fcc RuH, (110) facet, 11.2 Å film by HSE06 → N(E) within ~0.2 eV of E_F 0.495 states/eV per atom